Calculated properties

r2SCAN gives Hf3ZrO8 in Amm2 (+1.6% biaxial strain in the (100) plane) a cell length a of 3.529 Å, a unit-cell parameter b of 7.253 Å, a lattice constant c of 10.54 Å, a D_calc of 9.291 g/cm^3, an average nearest-neighbor distance of 2.049 Å and a shortest bond length from Hf to its first coordination sphere of 2.035 Å.
PBEsol gives BaAuInAs₂ (barium gold indium arsenide) in P3m1 a cell length a of 4.451 Å, a lattice constant c of 7.893 Å, a D_calc of 7.343 g/cm^3, an average nearest-neighbor distance of 2.771 Å, a shortest bond length from As to its first coordination sphere of 2.570 Å and a maximum distance from As to its first-shell neighbors of 2.764 Å.